Calculated properties

Formula & Space group & Theory & Result \\
\hline
Ba3B6O11(OH)2 & Pc & DFT (r2SCAN) & elastic shear modulus 36.9 GPa; Young's modulus of elasticity 96.0 GPa; Poisson's ratio σ 0.30; ρ 4.11 g cm⁻³; bulk modulus under hydrostatic loading 77.6 GPa; A$_U$ 0.96 \\
Sc$_3$Cu$_8$ & C2/m & DFT (r2SCAN) & L* (CIELAB colour) 76; a* (CIELAB colour) 2; CIELAB b* 5; CIE 1976 a,b chroma 6 \\
Fr$_2$CrS$_2$ & Ibam & r²SCAN+rVV10 & minimum Cr–S interatomic distance 2.40 angstrom; minimum Fr–S interatomic distance 3.56 angstrom \\
Mg6CrVO8 & P4/mmm & r²SCAN+U & chromium electric field gradient (V$_{zz}$) 1.59 ×10²¹ V/m²; EFG asymmetry parameter η at the Cr site 0.00; unsigned quadrupole coupling constant (QCC) of Cr 5.77 MHz; Cr NQR frequency ν$_{NQR}$ (highest line) 2.89 MHz; vanadium electric field gradient (V$_{zz}$) 0.04 ×10²¹ V/m²; EFG asymmetry parameter η at the V site 0.00 \\